DFT results

Formula	Space group	Functional	Net magnetic moment [μB/atom]
AgAsMoO6	#143	DFT (r2SCAN)	0.0